optB88-vdW on rev-vdW-DF2 geometries run on monoclinic ZrO₂(1̄11) hydroxylated to 4.5 bridging OH nm⁻², ordered monolayer of the silanetriol C18H40O3Si (O-H* + R-Si(OH)3 → O-Si(OH)2R* + H2O, R = octadecyl) (remark: this kind of calculation missed its lab check; the silanes aren't cross-linked; at one density or more, includes a rearrangement of the surface; at one density or more, protons moved, so the layer isn't quite the equation's product) finished: packing density with the lowest energy per molecule (out of 2.25 and 4.51) = 2.25 molecules/nm²
optB88-vdW on rev-vdW-DF2 geometries run on pristine (11̄02) face of the α polymorph of Al₂O₃, ordered monolayer of the alcohol C12H26O (R-OH → RO* + H*, R = dodecyl, H* on a surface anion) (remark: this kind of calculation missed its lab check) finished: packing density with the lowest energy per molecule (out of 2.74 and 4.11) = 4.11 molecules/nm²
r²SCAN+rVV10 on rev-vdW-DF2 geometries run on bare NiAl(110), ordered monolayer of the sulfonic acid C12H26O3S (R-SO3H → RSO3* + ½ H2, R = dodecyl) (remark: this kind of calculation missed its lab check) finished: packing density with the lowest energy per molecule (out of 3.46 and 4.33) = 4.33 molecules/nm²
optB88-vdW on rev-vdW-DF2 geometries run on clean rutile TiO₂ (110) surface, ordered monolayer of the thiol C11H24S (R-SH → RS* + H*, R = undecyl, H* on a surface anion) (remark: this kind of calculation missed its lab check; sensitive to the slab's thickness; at one density or more, not every molecule is bonded to the surface; at one density or more, protons moved, so the layer isn't quite the equation's product) finished: packing density with the lowest energy per molecule (out of 2.61, 3.49 and 5.23) = 2.61 molecules/nm²
r²SCAN+rVV10 on rev-vdW-DF2 geometries run on clean Re(0001) single-crystal surface, ordered monolayer of the amine C8H19N (R-NH2 → RNH2*, R = octyl) (remark: this kind of calculation missed its lab check) finished: packing density with the lowest energy per molecule (out of 3.81, 4.36 and 5.08) = 3.81 molecules/nm²
BEEF-vdW on rev-vdW-DF2 geometries run on clean Ru(0001) single-crystal surface, ordered monolayer of the phosphonic acid C10H6F17O3P (R-PO(OH)2 → RPO3H* + ½ H2, R = 1H,1H,2H,2H-perfluorodecyl) (remark: this kind of calculation missed its lab check) finished: packing density with the lowest energy per molecule (out of 2.27, 2.65 and 3.17) = 3.17 molecules/nm²
r²SCAN+rVV10 on rev-vdW-DF2 geometries run on bare rutile GeO2(110), ordered monolayer of the carboxylic acid C19H38O2 (R-COOH → RCOO* + H*, R = octadecyl, H* on a surface anion) (remark: this kind of calculation missed its lab check; sensitive to the slab's thickness) finished: packing density with the lowest energy per molecule (out of 2.8, 3.74 and 4.2) = 2.80 molecules/nm²
r²SCAN+rVV10 on rev-vdW-DF2 geometries run on bare β-Ga2O3(010), ordered monolayer of the carboxylic acid C11H5F17O2 (R-COOH → RCOO* + H*, R = 1H,1H,2H,2H-perfluorodecyl, H* on a surface anion) (remark: this kind of calculation missed its lab check) finished: packing density with the lowest energy per molecule (out of 1.46 and 2.91) = 1.46 molecules/nm²